Calculations on Sc2PdSi2 (#12) (uniaxial strain ε = -1.2% along [001]) with PBEsol yield an energy relative to the unstrained cell of 1.229 meV/atom and a uniaxial stress, positive in tension of -1.951 GPa.
Calculations on SrPtBr6 (#148) with AM05 yield an elastic Debye temperature of 136.9 K.
Calculations on CdPt4Zn3 (#139) with MACE-MPA-0 (machine-learned potential) yield a bulk modulus of 161 GPa.
Calculations on CrAs2 (#34) (under an applied pressure of 10 GPa) with r2SCAN yield a longest distance from As to its first shell of neighbours of 2.471 Å and a change in volume of -8.294 %.